Simulation summary

- elementary step MoO2(NH2)* → MoO2* + NH2* on the Mo/N termination of β-Mo2N(001): harmonic transition-state theory on rev-vdW-DF2 (remark: this method missed its lab check on barriers) log10 of the forward rate constant in s⁻¹ at 200 °C 6.3, log10 of the forward rate constant in s⁻¹ at 300 °C 7.5, log10 of the forward rate constant in s⁻¹ at 400 °C 8.4, log10 of the reverse rate coefficient in s⁻¹ per surface site at 300 °C, for unit coverages of the reacting species 7.1
- Ti(N(CH3)2)2Cl2* + Al(C2H5)2* → Ti(N(CH3)2)2Cl* + Al(C2H5)2Cl* on the Al-terminated Al3Ti(110) surface: harmonic transition-state theory on optB88-vdW//rev-vdW-DF2 (remark: the same calculation in rev-vdW-DF2 missed its lab check on barriers) base-10 logarithm of the per-site forward rate constant in s⁻¹ at 200 °C and unit coverages 6.0, base-10 logarithm of the per-site forward rate constant in s⁻¹ at 300 °C and unit coverages 7.1, base-10 logarithm of the per-site forward rate constant in s⁻¹ at 400 °C and unit coverages 7.9, log10 of the reverse rate coefficient in s⁻¹ per surface site at 300 °C, for unit coverages of the reacting species 6.6
- reaction ScCp2* + AlH(CH3)2Cl* → ScHCp2* + Al(CH3)2Cl* on Al/Sc-terminated Al3Sc(111): harmonic transition-state theory on optB88-vdW//rev-vdW-DF2 (remark: the same calculation in rev-vdW-DF2 missed its lab check on barriers; the saddle is only one stage's, and another may be higher; DFT didn't follow the whole path) base-10 logarithm of the per-site forward rate constant in s⁻¹ at 200 °C and unit coverages 3.5, base-10 logarithm of the per-site forward rate constant in s⁻¹ at 300 °C and unit coverages 4.9, base-10 logarithm of the per-site forward rate constant in s⁻¹ at 400 °C and unit coverages 5.9, log10 of the reverse rate coefficient in s⁻¹ per surface site at 300 °C, for unit coverages of the reacting species 3.5
- reaction Ti(NH2)(Cp)* → TiCp(NH)* + H* on N/Ti-terminated TiN(100): harmonic transition-state theory on optB88-vdW//rev-vdW-DF2 (remark: the same calculation in rev-vdW-DF2 missed its lab check on barriers) log10 of the forward rate constant in s⁻¹ at 200 °C 2.3, log10 of the forward rate constant in s⁻¹ at 300 °C 4.1, log10 of the forward rate constant in s⁻¹ at 400 °C 5.4, log10 of the reverse rate coefficient in s⁻¹ per surface site at 300 °C, for unit coverages of the reacting species 7.3
- reaction RhCp(CO)2* → Rh(cyclo[CCHCHCHCH])(CO)2* + H* on Rh(111) precovered with 5.1 O per nm², cell cross-section 1.57 nm^2: harmonic transition-state theory on optB88-vdW//rev-vdW-DF2 (remark: the same calculation in rev-vdW-DF2 missed its lab check on clean surfaces' barriers; may be too fast, as any rise to the separated fragments isn't counted) log10 of the forward rate constant in s⁻¹ at 200 °C 0.6, log10 of the forward rate constant in s⁻¹ at 300 °C 2.7, log10 of the forward rate constant in s⁻¹ at 400 °C 4.2, decadic logarithm of the reactive sticking coefficient at 300 °C in the absence of blocking by the layer 0.0
- reaction ZrCl3* → ZrCl2* + Cl* on Si-terminated ZrSi2(021) (axes c < a < b): harmonic transition-state theory on r2SCAN+rVV10//rev-vdW-DF2 (remark: the same calculation in rev-vdW-DF2 missed its lab check on barriers) log10 of the forward rate constant in s⁻¹ at 200 °C 1.9, log10 of the forward rate constant in s⁻¹ at 300 °C 3.8, log10 of the forward rate constant in s⁻¹ at 400 °C 5.1, log10 of the reverse rate coefficient in s⁻¹ per surface site at 300 °C, for unit coverages of the reacting species 3.5
- reaction AlCpI* → AlI* + (Cp)* on Al/Rh-terminated RhAl(110): harmonic transition-state theory on optB88-vdW//rev-vdW-DF2 (remark: the same calculation in rev-vdW-DF2 missed its lab check on barriers) log10 of the forward rate constant in s⁻¹ at 200 °C 11.0, log10 of the forward rate constant in s⁻¹ at 300 °C 11.4, log10 of the forward rate constant in s⁻¹ at 400 °C 11.7, log10 of the reverse rate coefficient in s⁻¹ per surface site at 300 °C, for unit coverages of the reacting species 10.5
- SiH3Cl* → SiH2Cl* + H* on the Si-terminated tetragonal MoSi2(112) surface: harmonic transition-state theory on RPBE//rev-vdW-DF2 (remark: the reactant is unbound in this method, so this means little) log10 of the forward rate constant in s⁻¹ at 200 °C 8.5, log10 of the forward rate constant in s⁻¹ at 300 °C 8.9, log10 of the forward rate constant in s⁻¹ at 400 °C 9.3